First-principles data

crystal & symmetry & system & theory & remark & magnetization M [μ_B/atom] & observed \\
\hline
Fr2MoCuI6 & #225 & 1.5 GPa & HSE06 hybrid DFT & not the ground state & 0.3 & - \\
CoPt4 & #87 & - & r2SCAN+SOC & - & 0.7 & - \\
TiMnTe4 & #164 & +1.5% [11-20]/[0001] shear strain & r2SCAN+rVV10 & - & 0.5 & - \\
CaVO3 & R3c & on the lattice of CaNbO3 & r2SCAN meta-GGA & - & 0.2 & - \\
SrCo2Ge2 & I4/mmm & on the lattice of SrRu2Ge2 & GGA-PBEsol & - & 0.2 & - \\
V3Au5 & #38 & - & GGA-PBEsol & doubtful & 0.3 & - \\
CaLaCoGa & F-43m & - & HSE06 hybrid DFT & not the ground state & 0.4 & - \\
MnS & #119 & - & r2SCAN+SOC & - & 0.0 & - \\
CoCu2In2 & #156 & - & MVS & doubtful & 0.3 & - \\
CsCl-type MnPd & - & +2.4% biaxial strain in (001), no Poisson relaxation & HSE06 hybrid DFT & not the ground state & 2.4 & - \\
CoAs2O6 & #162 & - & HSE06 hybrid DFT & not the ground state & 0.3 & - \\
AgNi5 & Cmmm & - & HSE06 hybrid DFT & doubtful: the cell isn't fully relaxed & 0.8 & - \\
L12 Ni3In & - & uniaxial [001] strain of -2.4% & AM05 & - & 0.2 & - \\
Ca4CoCuAg2N2 & #139 & lattice fixed to that of Sr4CoCuAg2N2 & r2SCAN meta-GGA & - & 0.1 & - \\
V2TiO5 & #63 & - & HSE06 hybrid DFT & - & 0.5 & - \\
MnAu4 & #87 & - & GGA-PBEsol & - & 0.8 & saturation moment per atom 0.83 μB (macroscopic magnetization) \\
CoNi2Cu & #123 & - & PBEsol+SOC & - & 0.7 & - \\
ZnNi2AuN & #123 & lattice fixed to that of MgNi2AuN & GGA-PBEsol & - & 0.0 & - \\
Cd2CuZnO4 & #111 & - & GGA-PBEsol & - & 0.1 & - \\
CuAlF6 & R-3 & - & PBEsol+D3(BJ) & - & 0.2 & - \\
Mn2Rh2BiSb & #115 & - & AM05 & - & 1.2 & - \\
Fe3PdP & Pm-3m & - & HSE12 & - & 1.8 & - \\
Fe5Ir & #12 & - & PBEsol+SOC & - & 2.1 & - \\
PdNi2Al & #123 & uniaxial [001] strain of -0.5% & GGA-PBEsol & - & 0.2 & - \\
AcCuTeO6 & #149 & +2.4% [11-20]/[0001] shear strain & HSE06 hybrid DFT & - & 0.2 & - \\
Mn4S3Se & Cm & - & r2SCAN+rVV10 & not the ground state & 2.5 & - \\
ordered MgScMo0.5W0.5O4 & #12 & 15 GPa & GGA-PBEsol & not the ground state & 0.0 & - \\
NiPt5Fe2 & #139 & (001) plane strained biaxially by -3.6% & PBEsol+SOC & - & 1.1 & - \\
CoRu3Ni4 & #123 & lattice fixed to that of CoPt3Ni4 & PBEsol+SOC & - & 0.3 & - \\
Co2PtPd & P4/mmm & - & r2SCAN+SOC & - & 1.2 & - \\
CrRh4 & #87 & uniaxial [100] strain of +1% & GGA-PBEsol & - & 0.3 & - \\
SrNi2Cu3 & #191 & lattice fixed to that of SrNi2Zn3 & GGA-PBEsol & - & 0.0 & - \\